First-principles data

With DFT-r2SCAN, we obtain for CdCuO2 (I-42d) a net spin moment of 0.25 μB/atom.
With SevenNet-0 (machine-learned potential), we obtain for AuTaBr6 (R-3) a second-order elastic constant C11 of -18.90 GPa, a second-order elastic constant C12 of 48.88 GPa, a second-order elastic constant C13 of 11.48 GPa, a second-order elastic constant C33 of 28.24 GPa and a second-order elastic constant C44 of -74.71 GPa.
Calculations on MgAu2SiTe4 (I-42m) with DFT-HSE06 yield a ρ_calc of 6.511 g/cm³, a mean NN distance of 2.626 angstrom, an a-axis length of 6.303 angstrom, a unit-cell edge length c of 12.28 angstrom and a mean Au-site bond distance (CN = 4) of 2.730 angstrom.
Calculations on Hf4WSe5Te5 (P3m1) with r2SCAN+rVV10 yield a V/N of 26.9 Å^3/atom.